| Formula | Space group | Method | Result |
|---|---|---|---|
| TlBaHfTaO$_{6}$ | F$\bar{4}$3m | HSEsol | calculated E$_{g}$^dir 2.98 eV; mass density 9.74 g/cc; decomposition energy (negative if stable) 16 meV/atom |
| Ba$_{8}$Bi$_{3}$AsSe$_{2}$ | P1 | DD-r2SCANH with spin-orbit coupling | calculated electronic band gap 1.24 eV |